Calculated properties

Compound; Space group; System; Method; Result
Na3Ba3As2Bi; P-62m; at 4.5 GPa; DFT-HSE06; "cell length a 7.904 Å; lattice parameter c 4.758 Å; D_calc 5.417 g/cm^3; average nearest-neighbor distance ⟨dNN⟩ 3.131 Å; minimum first-shell coordination distance d_min of Bi 3.096 Å; d_max from Bi to its first coordination shell 3.440 Å"
ordered SbTeSe₀.₇₅S₀.₂₅; P1; [010] axis strained uniaxially by -1%; DFT-PBEsol; "cell length a 7.281 Å; b lattice parameter 7.513 Å; lattice parameter c 7.810 Å; D_calc 6.105 g/cm^3; average nearest-neighbor distance ⟨dNN⟩ 2.648 Å; minimum first-shell coordination distance d_min of Se 2.589 Å"